First-principles data

crystal & space group & system & theory & result \\
\hline
CdPb4S4Se & R3m & +1.5% axial strain in the [11-20] direction & DFT (PBEsol) & directionally averaged hole effective mass (harmonic mean) 0.192 m_0; strain energy per atom 0.978 meV atom⁻¹; uniaxial tensile stress (negative in compression) 0.869 GPa \\
TiTaCo3Ag & R3m & - & HSE06 hybrid DFT & DOS within ~0.2 eV of EF 0.394 states/eV per atom; spin polarisation in the vicinity of the Fermi level 44.19 %; largest local magnetic moment (spin contribution) 2.020 μB \\
Ti7Bi & I4/mmm & - & r2SCAN meta-GGA & average volume per atom 18.2 Å^3/atom \\
PdGeSi & P4/nmm & - & MACE-MPA-0 (machine-learned potential) & lowest zone-center optical phonon frequency (negative if imaginary) 62.48 1/cm \\